First-principles data

Compound, System, Functional, Remark, Relative enthalpy ΔH at 298 K (isolated reactants taken as zero) [kJ/mol]
precursor complex in the gas-phase ligand metathesis of HfCl4 with SiH(CH3)3 giving HfHCl3 and SiCl(CH3)3, 2S+1 = 1, PW6B95-D3(BJ)//ωB97X-D3(BJ), not checked against measurements, -33.2
"reaction intermediate (ScCl3 + SiF2 → Sc(SiClF2)Cl2, insertion, gas phase)", "singlet, both breaking and forming bonds present", r2SCAN-D4//ωB97X-D3(BJ), not checked against measurements, -104.5
the product complex of the gas-phase ligand exchange ZnCl2 + AlI3 → ZnClI + AlClI2, singlet, r2SCAN-D4//ωB97X-D3(BJ), not checked against measurements, -155.1
reactant complex (RC) for SiCl(CH3)3 + Si(OOH)(OSiH3)3 → Si(CH3)3(OOSi(OSiH3)3) + HCl (gas phase), singlet; second reactant: a molecular model of a hydroperoxide; surface modeled: silica, r2SCAN-D4//ωB97X-D3(BJ), not checked against measurements, -28.2
pre-reaction complex of the gas-phase insertion Ta(CH3)3Cl2 + SiH2 → Ta(SiH2Cl)(CH3)3Cl, 2S+1 = 1, PBE0-D3(BJ)//ωB97X-D3(BJ), not checked against measurements, -83.6
intermediate of the gas-phase reaction Al(CH3CH(CH3)O)(CH3)2 + Si(OCH3)(OSiH3)3 → Al(CH3O)(CH3)2 + Si(OSiH3)3(OCH(CH3)2), "singlet, with both the old and the new bonds; second reactant: a molecular model of a methoxy group; surface modeled: silica", ωB97M-V//ωB97X-D3(BJ), not checked against measurements, -118.5
reactant complex of the gas-phase abstraction Ru(CH3)Cp(CO)2 + H → Ru(CH2)Cp(CO)2 + H2, spin doublet, PBE0-D3(BJ)//ωB97X-D3(BJ), not checked against measurements, -0.5
reactant complex of the gas-phase reaction HfCl4 + cyclo[NHSiH2NHSiH2] → Hf(cyclo[NSiH2NHSiH2])Cl3 + HCl, singlet; second reactant: a molecular model of a silazane ring of two Si; surface modeled: silicon nitride, PBE0-D3(BJ)//ωB97X-D3(BJ), not checked against measurements; a structure keeps a stray imaginary mode, -86.4